## C3Ca3Se in P-6m2
TASK results
remark: doubtful
mean electron mass: 1.31 m_e

## C5Si2Ti2W in R3m, N_C (site 5 of 5), 5% N-doped
r2SCAN meta-GGA results
remark: doubtful: a reported test of magnetic order or of stability may not show what is said of it
density of states within about 0.4 eV of the Fermi level: 0.177 states/eV per atom

## MnTe6Ti2 in P-3m1, V_Te^{0} (site 1 of 3), 36-atom supercell
r2SCAN+rVV10 results
mean outward shift of the defect site's first shell of neighbours: 0.186 Å
largest shift of a host atom: 0.308 Å

## ordered W0.0625Mo0.9375 in Cmmm
PBEsol+DMFT results
largest lasting moment of a d shell in the paramagnet: 0.079 μB
largest instantaneous moment of a d shell: 1.749 μB

## alpha-magnesium silver antimonide, Bi_Sb, substituted fraction x = 1/8
mBEEF results
density of states within about 0.4 eV of the Fermi level: 0.109 states/eV per atom

## Ti2TaSi4Ge2 in C2
PBEsol+DMFT results
largest lasting moment of a d shell in the paramagnet: 0.075 μB
largest instantaneous moment of a d shell: 1.631 μB
mass enhancement of the quasiparticles: 1.074

## BCoNi in Fdd2, Ga_Co, substituted fraction x = 1/8
DFT-LDA results
remark: doubtful: it includes the strain energy of another functional's geometry
substitution energy: 0.9 eV

## magnesium metagermanate (MgGeO3) in Cm
DFT (PBEsol) results
density: 4.448 g/cm³
mean distance to the nearest neighbour: 1.831 Å
lattice constant a: 12.45 Å
lattice constant b: 2.977 Å
lattice constant c: 6.019 Å
β of the conventional cell: 104.0 °
experimental value: MgGeO3 (ilmenite, R-3): density = 4.97 g/cm³

## AgNi2Pd2Sn in Imm2
r2SCAN meta-GGA results
remark: doubtful: the cell and its end members may not have kept one structure
energy of mixing from AgNi4Sn and AgPd4Sn in the F-43m structure: -8.066 meV/atom

## fcc silver(311) surface, d_slab = 12.2 Å
TM results
remark: doubtful: it includes the strain energy of another functional's geometry
surface energy: 1.4 J/m2
experimental value: Ag (Fm-3m): mean surface energy = 1.14 J/m² (crystal-vapor)

## C2N3V2W3 in P3m1
DFT (PBEsol) results
density of states within about 0.4 eV of the Fermi level: 0.257 states/eV per atom

## I2O4Pb3Te(010) surface in Amm2, d_slab = 8.6 Å
HISS+SOC results
calculated smallest direct gap: 2.119 eV

## Ca2MgPd3Sb4 in P-4m2
DFT (PBEsol) results
density of states within about 0.4 eV of the Fermi level: 0.358 states/eV per atom

## K3SeTaTe3 in R3m, Bi_Te, substituted fraction x = 1/12
r2SCAN+D3(BJ) results
remark: doubtful: it includes the strain energy of another functional's geometry
substitution energy: 2.4 eV

## C5Ta2WZr2 in Cm, V_C^{0} (site 3 of 5), 30-atom simulation cell, with respect to the elemental phases
HSE06 hybrid DFT results
remark: doubtful: it includes the strain energy of another functional's geometry
defect formation energy: 0.9 eV

## Co5Mn6Ni in Immm
BEEF-vdW results
density of states within about 0.4 eV of the Fermi level: 0.834 states/eV per atom
spin polarisation near the Fermi level: 67.83 %
largest spin moment on one atom: 3.036 μB

## AlPd3Zn2Zr3 in Cm
r2SCAN meta-GGA results
lattice constant a: 7.127 Å
lattice constant b: 12.55 Å
lattice constant c: 3.497 Å

## Zr8C3N2 in C2/m, (110) surface, 16.7 Å film
HISS results
work function: 3.1 eV

## Co4Ge2Ru3Si2 in P3m1, Pt_Ru (7-fold site), substituted fraction x = 1/9
r2SCAN meta-GGA results
lattice constant a: 3.954 Å
lattice constant c: 10.61 Å
mean distance from the doped site to its 7 nearest neighbours: 2.503 Å
change in volume per atom: 0.663 %

## ordered Sr0.5Ca0.5N2 in C2, Ba_Ca, 25% Ba-doped
DFT (PBEsol) results
density of states within about 0.4 eV of the Fermi level: 0.454 states/eV per atom

## AuCoO2 in P63/mmc
r2SCAN meta-GGA results
lattice constant a: 2.882 Å
lattice constant c: 12.18 Å

## CrB-type manganese monoboride, Cr_Mn, substituted fraction x = 1/12
SevenNet-l3i5 (machine-learned potential) results
substitution energy: -0.1 eV

## Ba2Sr3Pd in Immm, (010) surface, 11.9 Å film
rev-vdW-DF2 results
work function: 2.5 eV

## ordered Sn0.25Ge0.625Si0.125 in Pm, V_Sn^{0} (next to 2 Ge and 2 Si), 32-atom simulation cell, with respect to the elemental phases
SOGGA results
remark: doubtful: it includes the strain energy of another functional's geometry
defect formation energy: 3.1 eV